Computed values

1. monoclinic Hg$_6$MgTe$_7$ (Cm), As dopant on a Te site (As$_\text{Te}$) (site 7 of 7), site fraction 1/21: PET-OMAD-S (machine-learned potential) ΔE$_{sub}$ 0.81 eV
2. tetragonal BiTe$_3$Y$_4$ (I4/mmm), neutral Bi-on-Te antisite defect (Bi$_\text{Te}$) (site 1 of 2), 40-atom simulation cell, with respect to the elemental phases: TM (remark: doubtful: it includes the strain energy of another functional's geometry) defect formation energy 0.76 eV